crystal	symmetry	functional	rigidity modulus [GPa]	Young's modulus (Y) [GPa]
hafnium germanide (Hf₅Ge₃)	P6₃/mcm, no. 193	r2SCAN+rVV10	85	214
SrAu₅ intermetallic	P6/mmm, no. 191	r2SCAN+rVV10	31	85
barium strontium zirconium oxide (BaSr₃Zr₄O₁₂)	P4/mmm, no. 123	r²SCAN	96	242
CaRhBi intermetallic	Pnma, no. 62	PBEsol	26	70